Calculated properties

formula	symmetry	system	functional	remark	result
Mg2 Se2 Te3 Zn3	R3m	-	r²SCAN	-	directionally averaged hole effective mass (harmonic mean) 0.348 m_0
Ba2SnTiO6	P4mm	-	rigid-ion Morse (force field)	doubtful	relative energy vs. the Pmm2 polymorph -3.96 meV atom⁻¹
Bi3 N1 Zn1	Pm3̄m	on the lattice of Ir3ZnN	WC	doubtful	near-Fermi-level density of states (DOS, window half-width ≈ 0.2 eV) 0.554 states/eV per atom
Ga-II	I4̄3d	+1.5% uniaxial strain along [110]	GGA-PBE	doubtful	strain-induced change in total energy 0.069 meV atom⁻¹
Ca1 Cd2 P2	P3̄m1	at 6 GPa	GGA-PBE	-	average electron effective mass 0.15 m_0
Cl3 Cs2 I3 Sn2	P4̄m2	-	GGA-PBE	-	calculated energy band gap 0.29 eV
Au2Ag7Sn3	Amm2	-	PET-OMAD-S (machine-learned potential)	without LO-TO splitting	highest optical phonon frequency at Γ 162 cm-1
Al2 As5 Ga1 In2	Imm2	-	GGA-PBEsol	-	V/N 24.8 Å³ per atom
ordered Mg₀.₆Zn₀.₄O	R3̄m	-3% biaxial strain in the (0001) plane	rigid-ion Morse (force field)	-	V/N 8.9 Å³ per atom
Ga2 Th1	P6/mmm	-1.5% biaxial strain in the (0001) plane	PET-OMat-S (machine-learned potential)	-	softest optical mode frequency at q = 0 (negative if unstable) 65.29 cm-1
Al3 As2 Ga3 Sb4	Cm	-0.8% biaxial strain in the (100) plane	GGA-PBE	-	average electron effective mass 0.11 m_0
rhombohedral Al₄C₃	-	+1.6% biaxial strain in the (0001) plane, other dimensions held	HSE06@PBE	-	calculated minimum direct band gap 2.968 eV